First-principles data

bare TiN(100), reaction [C2H3O2]* + MoCp2H2 → H* + [C2H3O2]MoH(C5H5)2* (MoCp2H2 = bis(cyclopentadienyl)dihydridomolybdenum) at a full inhibitor layer of acetic acid (bound by AcOH → C2H3O2* + ½ H2; 5.6 per nm²), 1.78 nm² cell / r2SCAN+rVV10 (remark: not checked against measurements) / ΔEr for forming the adsorbed products from the non-interacting reactants: 1.59 eV
the reaction CH3N(C)CH2* → CH3N(C)CH* + H* on Co(0001) / r2SCAN+rVV10//rev-vdW-DF2 (remark: not checked against measurements) / ΔEr (each adsorbed species calculated separately): -0.10 eV